Q: What does HSE06 at r²SCAN's lattice give for a H–vacancy defect pair (H_i–V_C) in 4H-CSi (space group No. 186) (4H polytype, charge +3, C1 but nearly Cs symmetry, local vibrational mode: the only one) (remark: may lie within the host's longitudinal optical band)?
A: The harmonic vibrational frequency is 1048 cm⁻¹.

Task: estimate the RPBE//rev-vdW-DF2 result for the reaction SiC* → C* + Si* on Si-terminated NbSi2(10-12) (remark: not checked against measurements).
Answer: ΔE_rxn (species adsorbed separately) 0.85 eV

Q: What does a collision-limit estimate on ωB97M-V//PBE0-D3(BJ) give for the gas-phase reaction HfCl3(NHMe) → HfCl3 + NHMe (remark: not checked against measurements)?
A: The log10 of an upper bound on the high-pressure rate constant in s⁻¹ at 200 °C is -27.7, the log10 of an upper bound on the high-pressure rate constant in s⁻¹ at 300 °C is -19.6 and the log10 of an upper bound on the high-pressure rate constant in s⁻¹ at 400 °C is -14.0.

Task: estimate the ωB97M(2) with measured sublimation enthalpies result for the reaction Ru(PhEt)(chd)(g) + 14 O2(g) → Ru(s) + 14 CO2(g) + 9 H2(g) (PhEt: ethylbenzene, chd: 1,3-cyclohexadiene) (remark: the same calculation in ωB97M-V missed its lab check).
Answer: enthalpy change of the reaction at 298 K -57.60 eV

Q: What does LAK with a full core hole on r²SCAN geometries give for an O atom (neighbours Ga at 1.87 Å (which has 4 O), Ga at 1.89 Å (4 O), Ga at 1.90 Å (5 O); 2.65 Å from the defect) at an O vacancy (charge 0; the missing O was bonded to 3 Ga; nearest metals Ga at 1.5 Å, Ga at 1.6 Å, Ga at 2.5 Å, Ga at 3.3 Å and Ga at 3.3 Å) in amorphous Ga2O3 (1 eV broadening, energy scale calibrated to ZnO's measured peak) (remark: not checked against measurements; a learned potential made the glass)?
A: The maximum cross-section σ_max of the 1st of 4 O K-edge absorption peaks is 1.57 Mb, the σ_peak (O K-edge, 2nd of 4 peaks) is 0.70 Mb, the maximum cross-section of the 3rd of 4 peaks in the O K-edge absorption spectrum is 0.65 Mb and the O K-edge NEXAFS peak height (absolute cross section, 4th of 4 peaks) is 0.37 Mb.

Task: estimate the optB88-vdW//PBE0-D3(BJ) result for the gas-phase reaction Ni(Me-amd)2 → Ni(Me-amd)(CH3) + CH3NCNCH3 (Me-amd: N,N'-dimethylacetamidinate) (remark: the same calculation in ωB97M-V missed its lab check on main-group barriers; the saddle lies below the separated products; a bond opens before this saddle, over an unknown barrier; the products need a change of spin).
Answer: ΔH‡ at 298 K for one step 185.2 kJ mol⁻¹

Q: What does DFT-r2SCAN give for self-trapped holes (a peroxide at charge +2) in amorphous InGaZnO4 of low density (5.53 g/cm³) (on atoms within a few Å of an O site at the top of the valence band, originally bonded to Ga at 1.95 Å, Zn at 1.97 Å, Zn at 2.04 Å, Zn at 2.08 Å, Fermi level at the conduction band minimum, against the perfect film) (remark: a learned potential made the glass; not checked against measurements, and a related check on crystals missed; one site in one model; the holes would rather be in the valence band)?
A: The formation energy in charge state +2 is 2.73 eV.

Task: estimate the DFT-r2SCAN result for the hop of a single Ru impurity into an adjacent Rh vacancy in Rh (space group No. 225) (jump distance 2.69 Å, fractional displacement (0, 0.5, 0.5)) (remark: not checked against measurements; not relaxed in its magnetic state).
Answer: saddle-point energy relative to the initial state 2.12 eV

Task: estimate the HSE06 on r²SCAN geometries result for an O atom (bonded to 3 In; 3.43 Å from the defect) at an O vacancy holding one H (charge +1; as H on metal; the missing O was bonded to 2 In, 1 Ga and 1 Zn; nearest metals In at 2.1 Å, Zn at 2.2 Å, In at 2.2 Å, Ga at 2.5 Å and Zn at 3.0 Å) in amorphous In-Ga-Zn-O (In:Ga:Zn = 2:1:1) (remark: such values missed their lab check; a learned potential made the glass).
Answer: ¹⁷O C_Q 4.45 MHz

Task: estimate the B2GP-PLYP-D3(BJ)//ωB97X-D3(BJ) result for gaseous Al(CF3)Cl2 (name: dichloro(trifluoromethyl)aluminium) (remark: not checked against measurements).
Answer: EA_vert 0.12 eV, adiabatic electron affinity EA_ad 1.62 eV and anion vertical detachment energy 2.81 eV

Q: What does r²SCAN with spin–orbit coupling + Boltzmann transport with a constant relaxation time give for LaPt2Si2 (space group P4/nmm) (r2SCAN structure) (remark: the same calculation in r2SCAN missed its lab check on Hall coefficients for a constant mean free path; the mean Hall coefficient's sign depends on the scattering that is assumed; so anisotropic that a polycrystal's value can lie far from the mean)?
A: The ordinary low-field Hall coefficient R_H for B ∥ a at 295 K (negative for electrons) is -0.219 ×10⁻¹⁰ m³/C, the R_H (ordinary, B → 0, B ∥ c, T = 295 K, negative if electron-like) is -0.605 ×10⁻¹⁰ m³/C and the ordinary Hall effect (OHE) coefficient averaged over orientations at 295 K (weak field, negative for electrons) is -0.348 ×10⁻¹⁰ m³/C.

Q: What does r²SCAN ΔSCF give for an O atom (neighbours Ga at 1.95 Å (which has 4 O), Zn at 2.08 Å (4 O), In at 2.12 Å (6 O), In at 2.27 Å (6 O); 2.77 Å from the defect) at an O vacancy holding two H (charge 0; as two H on metals; the missing O was bonded to 2 In, 1 Ga and 1 Zn; nearest metals Zn at 1.9 Å, In at 2.2 Å, Ga at 2.3 Å, In at 2.6 Å and Zn at 3.1 Å) in amorphous In-Ga-Zn-O (In:Ga:Zn = 2:1:2) (remark: not checked against measurements; a learned potential made the glass; includes a lasting rearrangement of the glass)?
A: The O 1s binding energy relative to the average for oxygen in the defect-free film is 0.17 eV.

Task: estimate the r²SCAN molecular dynamics result for one impact of a neutral 25 eV He atom on clean W(100) surface (projectile launched perpendicular to the surface, aimed to miss one top-layer tungsten atom by 1.41 Å and another by 1.74 Å, 0 K target, depths taken from the highest host atom, negative above it) (remark: one trajectory, not a mean).
Answer: projectile depth position (t = 0.4 fs) -3.22 Å, projectile depth position (t = 2.3 fs) -2.57 Å, projectile depth position (t = 4.1 fs) -1.92 Å, projectile depth position (t = 6 fs) -1.27 Å, projectile depth position (t = 8 fs) -0.63 Å and projectile depth position (t = 10.1 fs) 0.02 Å

Q: What does optB88-vdW//rev-vdW-DF2 give for the Al(CH3)2Cl* fragmentation step giving Al(CH3)Cl* + CH3* on an Ni(111) slab (remark: the same calculation in rev-vdW-DF2 missed its lab check; a bond is so stretched that an adsorbate may be little more than its pieces; a pose with a barely broken bond is lower; it probably has a faster way to split)?
A: The forward activation barrier from the adsorbed reactant is 0.00 eV.

Q: What does RPBE//rev-vdW-DF2 give for the Ti(HI)(NH)* fragmentation step giving Ti(NH)* + HI* on a TiN(100) slab with an N/Ti mixed termination (remark: the top lies below the separated reactants or products)?
A: The forward activation barrier from the adsorbed reactant is 0.49 eV.

Task: estimate the HISS result for an O vacancy holding one H in amorphous Ga-Zn oxide (Ga:Zn = 1:2) (site-averaged, E_F at the CBM, relative to ½O2 and ½H2) (remark: a learned potential made the glass; not checked against measurements).
Answer: formation energy in charge state +1 4.11 eV